ZnInGaO4 (indium gallium zinc oxide) (No. 160), Sn substitutional on Zn, modeled as ordered, q = +2 defects at 1E20/cm³, no phonon scattering by electrons or holes by r²SCAN + T-matrix and Boltzmann transport (remark: this method missed its lab check on dopants that give free carriers; the defect's scattering is probably a little low; the real, disordered material conducts heat much less well) => lattice thermal conductivity at 300 K (perpendicular to c) 23.5 W/(m K), lattice thermal conductivity at 300 K (along c) 17.9 W/(m K)
4H-silicon carbide, Co substitutional on Si, 4H polytype, Si(h) site, q = +1, no phonon-carrier scattering, defect concentration 1×10²⁰ cm⁻³, directionally averaged by HSE06 (partly with r²SCAN force constants) + T-matrix and Boltzmann transport (remark: the same calculation in r2SCAN missed its lab check on dopants that give free carriers; from a small supercell, whose images affect the defect strongly) => lattice thermal conductivity at 300 K (with only the defect's mass change) 290 W/(m K)
germanium-I, substitutional B impurity, N_defect = 1e20 cm^-3, charge state -1, free-carrier scattering omitted by HSE06 (partly with r²SCAN force constants) + T-matrix and Boltzmann transport (remark: the same calculation in r2SCAN missed its lab check on dopants that give free carriers; from a small supercell, whose images affect the defect strongly) => lattice thermal conductivity at 300 K (with only the defect's mass change) 56.8 W/(m K), lattice thermal conductivity at 300 K (with only the defect's force-constant change) 58.0 W/(m K)
diamond cubic silicon (No. 227), substitutional Ru impurity, charge q = 0, n_def = 1×10²⁰ cm⁻³ by r²SCAN + T-matrix and Boltzmann transport (remark: this method missed its lab check) => lattice thermal conductivity at 300 K (free paths limited by boundaries to 20 nm) 13.6 W/(m K), lattice thermal conductivity at 300 K (free paths limited by boundaries to 100 nm) 26.3 W/(m K), lattice thermal conductivity at 300 K (free paths limited by boundaries to 1000 nm) 41.6 W/(m K)
cassiterite (tin dioxide), Sc substitutional on Sn, charge state -1, free-carrier scattering neglected, defect concentration 1 × 10²⁰ cm⁻³, directionally averaged by HSE06 (partly with r²SCAN force constants) + T-matrix and Boltzmann transport (remark: the same calculation in r2SCAN missed its lab check on dopants that give free carriers; the defect's scattering is probably a little low) => lattice thermal conductivity at 300 K (free paths limited by boundaries to 20 nm) 11.4 W/(m K), lattice thermal conductivity at 300 K (free paths limited by boundaries to 100 nm) 21.5 W/(m K), lattice thermal conductivity at 300 K (free paths limited by boundaries to 1000 nm) 33.7 W/(m K)
alpha-alumina, Si substitutional on Al, charge state -1, free-carrier scattering neglected, defect concentration 1 × 10²⁰ cm⁻³, directionally averaged by r²SCAN + T-matrix and Boltzmann transport (remark: this method missed its lab check on dopants that give free carriers) => lattice thermal conductivity at 300 K (with only the defect's mass change) 39.5 W/(m K)
baddeleyite (zirconia), N substitutional on O, threefold-coordinated O site, -1 charge state, free-carrier scattering neglected, defect concentration 1×10²⁰ cm⁻³, directionally averaged by PBEsol (partly with r²SCAN force constants) + T-matrix and Boltzmann transport (remark: the same calculation in r2SCAN missed its lab check on dopants that give free carriers; the defect's scattering is probably a little low; the host's anharmonic force constants fit less well than usual) => lattice thermal conductivity at 300 K (with only the defect's force-constant change) 10.5 W/(m K)
zinc-blende aluminum phosphide, Si substitutional on Al, N_defect = 1e20 cm^-3, charge state +1, free-carrier scattering omitted by HSE06 (partly with r²SCAN force constants) + T-matrix and Boltzmann transport (remark: the same calculation in r2SCAN missed its lab check on dopants that give free carriers; the defect's scattering is probably a little low) => lattice thermal conductivity at 300 K (free paths limited by boundaries to 20 nm) 12.9 W/(m K), lattice thermal conductivity at 300 K (free paths limited by boundaries to 100 nm) 30.9 W/(m K), lattice thermal conductivity at 300 K (free paths limited by boundaries to 1000 nm) 61.3 W/(m K)